Simulation summary

## HfZrGe2S2 (P4mm)
PET-MAD-S 1.6 (machine-learned potential) results
bulk modulus: 123 GPa

## TaMoSe4 (tantalum molybdenum selenide), neutral Mo monovacancy (VMo) in a sheet, 36-atom host supercell, chemical potentials taken from the elemental phases
PBE results
defect formation energy: 4.3 eV